1. amorphous Si0.59B0.41O1.283N0.341: r2SCAN with HSE06's shift (remark: a learned potential made the glass) calculated optical band gap (Tauc) 6.283 eV, refractive index (633 nm) 1.564